Simulation summary

According to r2SCAN+rVV10, the reaction Hhfac → C5HF6O2* + H* (by C-H scission; Hhfac = hexafluoroacetylacetone (enol)) on bare W(110) (1.13 nm² cell) has a QTAIM charge of the reacting W atom at the transition state of 0.31 e, a QTAIM charge of the reacting C atom at the transition state of -0.59 e and a QTAIM charge of the reacting H atom at the transition state of -0.05 e.